{"compound": "low-density amorphous InGaZnO4 (5.53 g/cm³)", "system": "O atom (bonded to 3 In and 1 Zn; 3.78 Å from the defect) at an O vacancy (charge +2; the missing O was bonded to 3 In and 1 Zn; nearest metals In at 2.2 Å, In at 2.4 Å, In at 2.8 Å, In at 3.3 Å and Zn at 3.5 Å)", "method": "r2SCAN", "remark": "such values missed their lab check; a learned potential made the glass; includes a lasting rearrangement of the glass", "oxygen-17 quadrupolar coupling C_Q [MHz]": 2.55, "EFG tensor asymmetry": 0.53}